DFT results

SCAN run on monoclinic GaAlCa₃As₄ (space group C2, No. 5) (remark: doubtful: it includes the strain energy of another functional's geometry) finished: alloy formation enthalpy from the C2/c parent compounds Ca₃Al₂As₄ and Ca₃Ga₂As₄ = 0.070 meV/atom